niobium pentabromide (NbBr5) [Pnma, #62] was studied in rev-vdW-DF2, where its ω_max (no LO–TO splitting) equals 296 1/cm, its zero-point energy equals 0.022 eV atom⁻¹ and its molar vibrational entropy at 298 K (per mole of formula units) equals 272.5 J/(mol K). Co23B6 [Fm-3m, #225] was studied in rev-vdW-DF2 (remark: a lower electronic state may exist), where its ω_max (no LO–TO splitting) equals 576 1/cm, its zero-point energy equals 0.051 eV atom⁻¹ and its molar vibrational entropy at 298 K (per mole of formula units) equals 671.3 J/(mol K). Within rev-vdW-DF2, fcc palladium is found to have an ω_max (no LO–TO splitting) of 222 1/cm, a zero-point energy of 0.027 eV atom⁻¹ and a molar vibrational entropy at 298 K (per mole of formula units) of 36.2 J/(mol K). zirconium diphosphide (ZrP2) [Pnma, #62] was studied in rev-vdW-DF2, where its ω_max (no LO–TO splitting) equals 393 1/cm, its zero-point energy equals 0.045 eV atom⁻¹ and its molar vibrational entropy at 298 K (per mole of formula units) equals 72.0 J/(mol K). Within rev-vdW-DF2, Al3Pd5 [Pbam, #55] is found to have an ω_max (no LO–TO splitting) of 336 1/cm, a zero-point energy of 0.033 eV atom⁻¹ and a molar vibrational entropy at 298 K (per mole of formula units) of 263.7 J/(mol K). Within rev-vdW-DF2, MoOBr4 [P-1, #2] (remark: has imaginary modes) is found to have an ω_max (no LO–TO splitting) of 987 1/cm, a zero-point energy of 0.033 eV atom⁻¹ and a molar vibrational entropy at 298 K (per mole of formula units) of 240.6 J/(mol K). Within rev-vdW-DF2, tantalum pentaiodide (TaI5) [Pnma, #62] is found to have an ω_max (no LO–TO splitting) of 195 1/cm, a zero-point energy of 0.016 eV atom⁻¹ and a molar vibrational entropy at 298 K (per mole of formula units) of 312.0 J/(mol K). Within rev-vdW-DF2, V8N [P42/mnm] is found to have an ω_max (no LO–TO splitting) of 716 1/cm, a zero-point energy of 0.050 eV atom⁻¹ and a molar vibrational entropy at 298 K (per mole of formula units) of 207.6 J/(mol K). Within rev-vdW-DF2, Ti5P3 [Pnma] is found to have an ω_max (no LO–TO splitting) of 451 1/cm, a zero-point energy of 0.048 eV atom⁻¹ and a molar vibrational entropy at 298 K (per mole of formula units) of 186.8 J/(mol K). AlB2-type scandium diboride was studied in rev-vdW-DF2, where its ω_max (no LO–TO splitting) equals 782 1/cm, its zero-point energy equals 0.090 eV atom⁻¹ and its molar vibrational entropy at 298 K (per mole of formula units) equals 33.4 J/(mol K). Within rev-vdW-DF2, NiP3 [Im-3] is found to have an ω_max (no LO–TO splitting) of 416 1/cm, a zero-point energy of 0.052 eV atom⁻¹ and a molar vibrational entropy at 298 K (per mole of formula units) of 85.3 J/(mol K). niobium diphosphide (NbP2) [C2/m, #12] was studied in rev-vdW-DF2, where its ω_max (no LO–TO splitting) equals 446 1/cm, its zero-point energy equals 0.051 eV atom⁻¹ and its molar vibrational entropy at 298 K (per mole of formula units) equals 64.1 J/(mol K).